DFT results

| crystal | space group | case | method | remark | result |
|---|---|---|---|---|---|
| NbMo3 | Immm | - | DFT (r2SCAN) | - | DOS within ~0.4 eV of EF 0.516 states/eV per atom |
| Ti3ReNi2 | P4/mmm | -3% [100] uniaxial strain | MACE-MPA-0 (machine-learned potential) | - | strain energy 6.323 meV per atom; axial stress under uniaxial loading (tensile positive) -4.616 GPa |
| HfTaNb | I4mm | - | PET-OMat-S (machine-learned potential) | - | ΔHf 0.05 eV atom⁻¹ |
| Al3B2As5 | Imm2 | - | PBE0 | - | calculated lowest direct bandgap 2.160 eV; modulus of rigidity (Hill average) 63.57 GPa; Young's modulus E in the Hill approximation 155.9 GPa; Hill-averaged Poisson ratio 0.226; empirically predicted hardness HV 9.599 GPa; longitudinal wave velocity of the polycrystalline aggregate 6.538 km/s |
| MgScNi | Cmcm | - | hybrid DFT (HSE06) | - | DOS within ~0.2 eV of EF 0.565 states/eV per atom |
| Rb2SrCd2S4 | C2/m | +2% biaxial strain in the (001) plane | DFT (r2SCAN) | - | strain energy 4.597 meV per atom; mean in-plane stress σ∥ (positive = tensile) 1.233 GPa |
| Na2SrSnTe4 | I-42m | - | MS1 | - | atomic volume 32.6 Å³ per atom |
| Y2GaAlN4 | P3m1 | - | HSE12s | - | calculated energy gap 2.69 eV |
| La2CrMoO8 | C2 | +2% [001] uniaxial strain | hybrid DFT (HSE06) | - | atomic volume 13.7 Å³ per atom |
| Zn5S2SeTe2 | R3m | +1.5% uniaxial strain along [1-100] | hybrid DFT (HSE06) | without LO-TO splitting | maximum zone-center phonon frequency (no LO-TO splitting) 324 cm⁻¹ |
| Al3PAsSb | P3m1 | biaxial ε∥ = +0.8%, (11-20) plane | hybrid DFT (HSE06) | - | calculated lowest direct bandgap 1.287 eV |
| In5N2As3 | R3m | at 3 GPa | DFT (r2SCAN) | - | a 3.934 Å; unit-cell edge length c 49.25 Å; mass density 6.241 g/cm^3; mean nearest-neighbour (NN) spacing 2.356 Å; average first-shell bond length around the In site 2.422 Å |